InGaZnO4 [P2/m, monoclinic], magnesium atom occupying a zinc lattice site (Mg(Zn)), Ga and Zn ordered in rows, charge 0, Cs symmetry by PBEsol at r2SCAN's lattice => interatomic distance d_Mg–O from the defect Mg, averaged over 4 adjacent O atoms 1.984 Å